Formula; Symmetry; Case; Theory; Remark; Result; experiment
ThTeS; Pnma; (101) surface; DFT (r2SCAN); -; surface energy 0.55 J/m²; -
Ba10Ni5Ta4O30(01-12) slab; R-3m; NSP calculation; r2SCAN+U; -; surface energy 0.76 J/m²; -
OsSi2; Cmce; start: r²SCAN; GW (G0W0 from r2SCAN); -; computed band gap 1.26 eV; band gap 1.4 eV (orthorhombic)
Y2ScSiC; Cmcm; -; DFT (r2SCAN); -; volume 20.5 Å³ per atom; -
CoSc2HfO6; Ibca; neutral vacancy on the oxygen sublattice (V_O), at the O-rich extreme; r2SCAN+U; -; formation energy 6.58 eV; -
cubic Lu2Ge2O7(211) slab; -; against: GaAs; band alignment (HSE06, as a correction to r2SCAN); a learned potential puts a cut that couldn't be used 0.41 J/m² lower; "barrier for electrons from GaAs by HSE06 1.28 eV; barrier for holes from GaAs by HSE06 2.56 eV; limiting barrier from GaAs by HSE06 at the most stable face 1.28 eV"; -
Mg4Ta6Mo6InGeC9; P1; -; DFT (r2SCAN); -; formation energy -0.38 eV per atom; -
GaSnSbO6; P42nm; elements: metals; DFT-LDA; -; energy of the cheapest swap of two unlike atoms 0.24 eV; -
BiSbS3(100) slab; Pnma; -; r2SCAN+rVV10; -; surface energy 0.25 J/m²; -
AgSc15O16(SeO3)8; P1; -; DFT (r2SCAN); -; volume 13.5 Å³ per atom; -
Sc8Ti7N14; P-1; -; DFT (r2SCAN); -; formation energy -2.02 eV per atom; -
CeMn7Pt24; Pm-3m; -; DFT (r2SCAN); -; bulk modulus 219 GPa; -
Mn2CoSn(112) slab; Imm2; -; DFT (r2SCAN); -; surface energy 1.03 J/m²; -
ScMgZrNb2Al5; R-3m; -; DFT (r2SCAN); -; computed band gap 0.00 eV; -
CuVMo3S8; Pnnm; -; hybrid DFT (HSE06); -; computed least direct gap 1.34 eV; -
TiW3; Cmcm; -; DFT (r2SCAN); -; net magnetic moment 0.00 μB per atom; -